Calculated properties

PtZn4 (Im-3m) was studied in r2SCAN, where its D(E_F) equals 0.11 per eV per atom.

Within r2SCAN, Mg2Ti4CN (P-3m1, trigonal) is found to have a bare conduction-electron plasma energy E_p of 3.42 eV, a smallest principal value of unscreened ħω_p of 2.15 eV, a position of the lowest plasmon resonance of 14.59 eV, a Q_LSP (−ε′/ε″) at 633 nm of 0.04, a solar-weighted absorptance of an optically thick sample of 48 % and a visible light transmittance of a 10 nm film of 34 %.

LaPtSb (F-43m, cubic) was studied in r2SCAN+rVV10, where its splitting of the top two valence bands equals 0.00 eV.

La2Pt2Sb (P4/mbm) was studied in r2SCAN, where its average Bader volume of La equals 21.0 Å3, its average Bader volume of Pt equals 25.8 Å3 and its average Bader volume of Sb equals 30.4 Å3.

NH4AgMoSe4 (P1, triclinic) was studied in HSE06, where its calculated band gap equals 1.40 eV.

Within r2SCAN+rVV10, Ag2CdGeTe3Se (Cm) is found to have an E_form of -0.20 eV atom⁻¹.

Within r2SCAN, CsMnN2 (Cmce) is found to have a D(E_F) of 0.24 per eV per atom.

Within r2SCAN, Rb4NaCd3F12 (Im-3m, cubic) is found to have a bare conduction-electron plasma energy E_p of 1.10 eV, a position of the lowest plasmon resonance of 0.84 eV, a transparency bandwidth above the plasmon resonance of 6.73 eV, a solar-weighted absorptance of an optically thick sample of 91 %, a visible light transmittance of a 10 nm film of 93 % and a mean imaginary part of the interband dielectric function from 800 to 2500 nm of 0.59.